Simulation summary

| Crystal | Space group | System | Theory | Result |
|---|---|---|---|---|
| (0001)-oriented LaBi<sub>3</sub>Te<sub>6</sub> surface | R3m | - | r²SCAN+rVV10 | surface energy 0.16 J/m2 |
| MgHgTe<sub>2</sub> | R3m | gap: HSE06, wavelength: 589, thickness: 500 | r²SCAN with spin-orbit coupling, by independent particles and with the shift to HSE06's gap | spread of the onset of absorption between polarisations with spin-orbit coupling 0.17 eV; absorption coefficient at 589 nm with spin-orbit coupling 9.99 per μm; limiting solar efficiency of a film 500 nm thick with spin-orbit coupling 24.1 %; electronic permittivity by independent particles with spin-orbit coupling 8.13 |